Simulation summary

LDA (VWN) gives a (010) surface slab of Ti5In (~12 Å thick) an electronic density of states near the Fermi level (within about 0.2 eV) of 1.647 states/eV per atom.

r2SCAN+SOC gives a (110) slab of tetragonal W3GeSi5 (space group I4mm, No. 107) (film thickness 6.8 Å) an electronic density of states near the Fermi level (within about 0.2 eV) of 0.598 states/eV per atom.